Calculated properties

1. a-Si$_{0.9}$Be$_{0.1}$O$_{1.9}$/silicon stack: DFT-r2SCAN (remark: a learned potential made the glass; this method failed its lab check) ρ (insulator) 2.239 g/cm³, optical permittivity of the dielectric 2.160
2. a-Ta$_{0.7}$Si$_{0.3}$O$_{2.01}$N$_{0.22}$/gallium nitride stack: DFT-r2SCAN (remark: a learned potential made the glass) ρ (insulator) 5.578 g/cm³, optical permittivity of the dielectric 3.478
3. a-AlSmO$_3$/gallium nitride stack: DFT-r2SCAN (remark: a learned potential made the glass) ρ (insulator) 5.323 g/cm³, optical permittivity of the dielectric 3.332
4. a-Hf$_{0.9}$Zn$_{0.1}$O$_{1.63}$N$_{0.18}$/gallium nitride stack: DFT-r2SCAN (remark: a learned potential made the glass) ρ (insulator) 8.818 g/cm³, optical permittivity of the dielectric 4.311
5. a-Al$_2$Hf$_2$O$_7$/gallium arsenide stack: DFT-r2SCAN (remark: a learned potential made the glass; this method failed its lab check) ρ (insulator) 6.537 g/cm³, optical permittivity of the dielectric 3.517
6. a-Y$_{0.8}$Al$_{0.2}$O$_{1.5}$/germanium stack: DFT-r2SCAN (remark: a learned potential made the glass; this method failed its lab check) ρ (insulator) 4.629 g/cm³, optical permittivity of the dielectric 3.567
7. a-Zn$_{0.9}$Ga$_{0.1}$O$_{1.05}$/4H-SiC stack: DFT-r2SCAN (remark: a learned potential made the glass) ρ (insulator) 5.375 g/cm³, optical permittivity of the dielectric 4.199
8. a-Sm$_{0.9}$Ga$_{0.1}$O$_{1.5}$/gallium nitride stack: DFT-r2SCAN (remark: a learned potential made the glass) ρ (insulator) 6.917 g/cm³, optical permittivity of the dielectric 3.937
9. a-Ta$_{0.6}$Ti$_{0.4}$O$_{2.3}$/silicon stack: DFT-r2SCAN (remark: a learned potential made the glass; this method failed its lab check) ρ (insulator) 5.520 g/cm³, optical permittivity of the dielectric 4.055
10. amorphous Zr0.6Mg0.4O1.37N0.15 on InGaAs2: DFT-r2SCAN (remark: a learned potential made the glass; this method failed its lab check) ρ (insulator) 4.588 g/cm³, optical permittivity of the dielectric 4.161
11. a-Y$_{0.9}$Al$_{0.1}$O$_{1.5}$/InGaAs$_2$ stack: DFT-r2SCAN (remark: a learned potential made the glass; this method failed its lab check) ρ (insulator) 4.790 g/cm³, optical permittivity of the dielectric 3.676
12. amorphous HfSiO4 on Si3Ge: DFT-r2SCAN (remark: a learned potential made the glass; this method failed its lab check) ρ (insulator) 5.170 g/cm³, optical permittivity of the dielectric 2.932
13. a-Tm$_{0.7}$Sc$_{0.3}$O$_{0.91}$N$_{0.39}$/gallium nitride stack: DFT-r2SCAN (remark: a learned potential made the glass) ρ (insulator) 7.663 g/cm³, optical permittivity of the dielectric 4.720
14. amorphous AlSmO3 on Si: DFT-r2SCAN (remark: a learned potential made the glass; this method failed its lab check) ρ (insulator) 5.323 g/cm³, optical permittivity of the dielectric 3.332
15. a-Si$_{0.8}$Ga$_{0.2}$O$_{1.38}$N$_{0.35}$/Ga$_2$AsSb stack: DFT-r2SCAN (remark: a learned potential made the glass; this method failed its lab check) ρ (insulator) 2.655 g/cm³, optical permittivity of the dielectric 2.536
16. a-ZnO$_{0.73}$N$_{0.18}$/4H-SiC stack: DFT-r2SCAN (remark: a learned potential made the glass) ρ (insulator) 5.049 g/cm³, optical permittivity of the dielectric 4.873
17. a-LaYO$_3$/4H-SiC stack: DFT-r2SCAN (remark: a learned potential made the glass) ρ (insulator) 5.471 g/cm³, optical permittivity of the dielectric 3.926
18. a-Mg$_{0.7}$Ta$_{0.3}$O$_{1.45}$/germanium stack: DFT-r2SCAN (remark: a learned potential made the glass; this method failed its lab check) ρ (insulator) 5.196 g/cm³, optical permittivity of the dielectric 3.300
19. a-Ba$_{0.6}$Ga$_{0.4}$O$_{1.2}$/4H-SiC stack: DFT-r2SCAN (remark: a learned potential made the glass) ρ (insulator) 5.140 g/cm³, optical permittivity of the dielectric 3.321
20. a-B$_2$Ca$_2$O$_5$/4H-SiC stack: DFT-r2SCAN (remark: a learned potential made the glass) ρ (insulator) 2.372 g/cm³, optical permittivity of the dielectric 2.517
21. amorphous MgZrO3 on 4H-SiC: DFT-r2SCAN (remark: a learned potential made the glass) ρ (insulator) 4.395 g/cm³, optical permittivity of the dielectric 3.787
22. a-Sn$_{0.9}$La$_{0.1}$O$_{1.95}$/SiGe stack: DFT-r2SCAN (remark: a learned potential made the glass; this method failed its lab check) ρ (insulator) 6.158 g/cm³, optical permittivity of the dielectric 3.995
23. amorphous ZrO2 on monolayer WS2: DFT-r2SCAN (remark: a learned potential made the glass; this method failed its lab check) ρ (insulator) 5.262 g/cm³, optical permittivity of the dielectric 4.525
24. a-La$_{0.8}$Al$_{0.2}$O$_{1.29}$N$_{0.14}$/gallium nitride stack: DFT-r2SCAN (remark: a learned potential made the glass) ρ (insulator) 5.644 g/cm³, optical permittivity of the dielectric 4.203
25. amorphous Hf0.8Si0.2O1.45N0.36 on SiGe: DFT-r2SCAN (remark: a learned potential made the glass; this method failed its lab check) ρ (insulator) 7.670 g/cm³, optical permittivity of the dielectric 4.077
26. amorphous Ta0.6Ti0.4O1.67N0.42 on GaN: DFT-r2SCAN (remark: a learned potential made the glass) ρ (insulator) 6.099 g/cm³, optical permittivity of the dielectric 4.969
27. a-Ga$_{0.7}$Y$_{0.3}$O$_{1.5}$/gallium arsenide stack: DFT-r2SCAN (remark: a learned potential made the glass; this method failed its lab check) ρ (insulator) 4.977 g/cm³, optical permittivity of the dielectric 3.458
28. a-Ti$_{0.6}$Tb$_{0.4}$O$_{1.8}$/4H-SiC stack: DFT-r2SCAN (remark: a learned potential made the glass) ρ (insulator) 5.376 g/cm³, optical permittivity of the dielectric 4.337
29. a-Tb$_{0.7}$La$_{0.3}$O$_{1.5}$/gallium nitride stack: DFT-r2SCAN (remark: a learned potential made the glass) ρ (insulator) 7.216 g/cm³, optical permittivity of the dielectric 3.951
30. a-Si$_{0.5}$Zr$_{0.5}$O$_{1.45}$N$_{0.36}$/gallium nitride stack: DFT-r2SCAN (remark: a learned potential made the glass) ρ (insulator) 3.776 g/cm³, optical permittivity of the dielectric 3.594
31. a-Lu$_{0.6}$Ta$_{0.4}$O$_{1.9}$/monolayer tungsten diselenide stack: DFT-r2SCAN (remark: a learned potential made the glass; this method failed its lab check) ρ (insulator) 8.695 g/cm³, optical permittivity of the dielectric 3.893
32. a-Y$_2$O$_3$/indium arsenide stack: DFT-r2SCAN (remark: a learned potential made the glass; this method failed its lab check) ρ (insulator) 4.997 g/cm³, optical permittivity of the dielectric 3.810